DFT results

Formula & Case & Method & Result \\
\hline
VCl$_4$···CH$_3$OH precursor complex on the gas-phase protolysis pathway to V(CH$_3$O)Cl$_3$ + HCl & spin-1/2 state & ωB97X-D3(BJ) & H-Cl distance (bond that the reaction forms) 2.57 Å; H-Cl Mayer bond order (bond that the reaction forms) 0.03 \\
GeCl$_2$(OH)$_2$···H$_2$O precursor complex on the gas-phase protolysis pathway to GeCl(OH)$_3$ + HCl & 2S+1 = 1 & ωB97X-D3(BJ) & H-Cl distance (bond that the reaction forms) 4.39 Å; H-Cl Mayer bond order (bond that the reaction forms) 0.00 \\
SiCl(NH$_2$)$_3$ + NH$_3$ → Si(NH$_2$)$_4$ + HCl TS (protolysis, gas phase) & step 2 of the 2-step path with 2S+1 = 1 & ωB97X-D3(BJ) & H-Cl distance (bond that the reaction forms) 1.46 Å; H-Cl Mayer bond order (bond that the reaction forms) 0.68 \\
NiCl$_2$···HBr precursor complex on the gas-phase protolysis pathway to NiBrCl + HCl & triplet multiplicity & ωB97X-D3(BJ) & H-Cl distance (bond that the reaction forms) 2.94 Å; H-Cl Mayer bond order (bond that the reaction forms) 0.00 \\
gas-phase protonolysis transition state [VOCl$_3$ + (CH$_3$)$_3$CNH$_2$ → VO((CH$_3$)$_3$CNH)Cl$_2$ + HCl] & along the singlet reaction coordinate & ωB97X-D3(BJ) & H-Cl distance (forming bond) 1.50 Å; H-Cl Mayer bond order (forming bond) 0.61 \\
Mo(NH$_2$)Cl$_4$ + NH$_3$ → Mo(NH$_2$)$_2$Cl$_3$ + HCl TS (protolysis, gas phase) & doublet reaction channel & ωB97X-D3(BJ) & H-Cl distance (forming bond) 1.37 Å; H-Cl Mayer bond order (forming bond) 0.77 \\
reactant complex of the gas-phase protolysis ScCp2Cl + CH3OH → Sc(CH3O)Cp2 + HCl & 2S+1 = 1 & ωB97X-D3(BJ) & H-Cl distance (bond that the reaction forms) 2.32 Å; H-Cl Mayer bond order (bond that the reaction forms) 0.07 \\
the reactant complex of the gas-phase protolysis RhCl2F + HF → RhClF2 + HCl & triplet & ωB97X-D3(BJ) & H-Cl distance (bond that the reaction forms) 2.38 Å; H-Cl Mayer bond order (bond that the reaction forms) 0.07 \\
BCl$_2$OH + H$_2$O → BCl(OH)$_2$ + HCl TS (protolysis, gas phase) & along the singlet reaction coordinate & ωB97X-D3(BJ) & H-Cl distance (forming bond) 1.63 Å; H-Cl Mayer bond order (forming bond) 0.46 \\
MoO(OH)Cl$_3$···H$_2$O precursor complex on the gas-phase protolysis pathway to MoO(OH)$_2$Cl$_2$ + HCl & 2S+1 = 1 & ωB97X-D3(BJ) & H-Cl distance (bond that the reaction forms) 2.77 Å; H-Cl Mayer bond order (bond that the reaction forms) 0.00 \\